V2Mg3O8 (space group Cmce)
functional: HSE03
theoretical largest energy gap near the Fermi level: 4.689 eV
theoretical E_gap (HOMO-LUMO): 4.689 eV
experiment: optical gap = 3.85 eV (fundamental absorption boundary, optical absorption)

GeS2 (space group Pc), tin incorporated on the germanium sublattice (Sn_{Ge}) (site 1 of 6), 1 in 12
functional: DD-RSH-CAM
theoretical largest energy gap near the Fermi level: 4.242 eV
theoretical E_gap (HOMO-LUMO): 4.242 eV
experiment: undoped GeS2 (phase not stated): band gap = 3.4 eV